BEEF-vdW predicts that Nb substituting for Zr in ScZrBi (space group I4/mmm) (1 in 10) has a density of states within about 0.4 eV of the Fermi energy of 0.971 states/eV per atom.
rev-vdW-DF2 predicts that GeS (space group P6₃mc) has a density of states within about 0.2 eV of the Fermi energy of 0.072 states/eV per atom.
DFT (PBEsol) gives the Mn_Te⁰ defect (7-fold site) in K₆MnTe₄ (space group P6₃mc) (44-site supercell, all Δμ = 0 relative to the elemental phases) a defect formation enthalpy ΔHf of 6.31 eV.
r2SCAN meta-GGA predicts that a (110)-oriented WPd₈ surface (space group I4/mmm) (5.8 Å thick layer) has a work function of 4.78 eV.
GAM gives Ba₂Se₃ (space group P-1) (remark: doubtful: it relaxed to a cell whose proportions differ from the given one's by over 8%) a volume per atom of 36.6 Å³/atom.
r2SCAN meta-GGA predicts that the Sb_Sn defect in ZnAl₂SnO₆ (space group R3) (1/4 substitution) has a total spin moment ms of the cell of 1 Bohr magnetons and a largest on-site spin moment of 0.189 Bohr magnetons.
PET-MAD-S 1.6 (machine-learned potential) gives Ba2Ag (space group Pnma) a bulk modulus B0 of 13 GPa.
DFT (PBEsol) gives Sr₂Cu₂BiSb (space group C2/m) a theoretical bandgap of 0.00 eV.